First-principles data

When the intermetallic Rh3Cu4(110) surface (space group #139) (film 3.8 angstroms in thickness) is calculated with DFT-r2SCAN, the mean nearest-neighbour distance is 2.467 Å, the film thickness measured between the outermost atomic centers is 1.910 Å and the min. internuclear distance is 2.426 Å. We ran DFT-HSE06 on the Cd4HgSeTe4(010) surface (space group #44) (film 11.4 angstroms in thickness) and found that its mean nearest-neighbour distance is 2.743 Å, its film thickness measured between the outermost atomic centers is 9.488 Å and its min. internuclear distance is 2.697 Å. We ran DFT-PBEsol on a (110) film of ScIrGa2 (about 8 Å thick (on the ordered crystal's own axes), with Y for the outermost Sc) and found that its mean nearest-neighbour distance is 2.541 Å, its thickness between the outermost atoms is 6.809 Å and its nearest-neighbour distance from a substitution site to the rest of the slab is 2.755 Å. We ran DFT-r2SCAN on the intermetallic AgAl6(11-20) surface (space group #166) (film 7.2 angstroms in thickness) and found that its mean nearest-neighbour distance is 2.744 Å, its film thickness measured between the outermost atomic centers is 5.810 Å and its min. internuclear distance is 2.715 Å.